Computed values

r2SCAN gives pyrite-type PtP<sub>2</sub> (#205) (under biaxial strain of +3% in the (001) plane) an energy relative to the unstrained structure of 38.76 meV/atom and an average in-plane stress (tensile positive) of 12.49 GPa. MACE-MPA-0 (machine-learned potential) gives Ge<sub>9</sub>Si<sub>5</sub> (#160) (under biaxial strain of +1.6% in the (0001) plane) an energy relative to the unstrained structure of 5.667 meV/atom and an average in-plane stress (tensile positive) of 2.474 GPa. PET-OMat-S (machine-learned potential) gives BiCoS3 (P4mm) (+1% uniaxial strain along [001]) (remark: doubtful: it relaxed to a cell whose proportions differ from the given one's by over 8%) an energy relative to the unstrained structure of 0.236 meV/atom and a uniaxial stress (+ tensile, − compressive) of 0.326 GPa. PBEsol predicts that Pb<sub>3</sub>Ti<sub>2</sub>SnO<sub>9</sub> (#99) (under biaxial strain of -0.8% in the (001) plane) has an energy relative to the unstrained structure of 0.280 meV/atom and an average in-plane stress (tensile positive) of -0.552 GPa. MACE-MPA-0 (machine-learned potential) gives Zr<sub>2</sub>TiPdSi<sub>4</sub> (#6) (uniaxial strain ε = +4.5% along [001]) an energy relative to the unstrained structure of 8.973 meV/atom and a uniaxial stress (+ tensile, − compressive) of 3.916 GPa. PBE gives CaRh<sub>2</sub>O<sub>4</sub> (#227) (uniaxial strain ε = +3% along [111]) an energy relative to the unstrained structure of 5.458 meV/atom and a uniaxial stress (+ tensile, − compressive) of 4.658 GPa. rigid-ion Morse (force field) gives rhombohedral BaTiO<sub>3</sub> (#160) (under biaxial strain of +2.4% in the (0001) plane) (remark: doubtful) an energy relative to the unstrained structure of 16.33 meV/atom and an average in-plane stress (tensile positive) of 8.151 GPa. PET-OMat-S (machine-learned potential) gives RhCo<sub>4</sub> (#166) (uniaxial strain ε = +0.5% along [0001]) an energy relative to the unstrained structure of 0.291 meV/atom and a uniaxial stress (+ tensile, − compressive) of 1.613 GPa.